loss of one Cl atom from adsorbed Nb(CH<sub>3</sub>)Cl to the surface, forming Nb(CH<sub>3</sub>)* and Cl*, on Si-terminated NbSi<sub>2</sub>(10-12) | r2SCAN+rVV10//rev-vdW-DF2 (remark: the same calculation in rev-vdW-DF2 missed its lab check) | barrier height from the adsorbed reactant to the transition state 0.88 eV
elementary step SiH<sub>3</sub>SiH<sub>2</sub>SiH<sub>2</sub>* + * → SiH<sub>3</sub>SiH<sub>2</sub>* + SiH<sub>2</sub>* on Si-terminated TaSi<sub>2</sub>(10-12) | RPBE//rev-vdW-DF2 | barrier height from the adsorbed reactant to the transition state 0.59 eV